Computed values

| Crystal | Symmetry | Functional | Remark | Highest Γ-point phonon frequency [cm^-1] |
|---|---|---|---|---|
| triclinic barium hafnium oxide BaHf₁₅O₃₁ | P1 | PBE0 | without LO-TO splitting | 803 |
| triclinic SrCa₃La₂As₂O₁₂ | P1 | r2SCANh | without LO-TO splitting | 735 |
| rhombohedral Ga₃O₃(PO₄) | R3m | r2SCANh | without LO-TO splitting | 1156 |
| tetragonal Na₂HgSiSe₄ | I-4 | r2SCANh | without LO-TO splitting | 419 |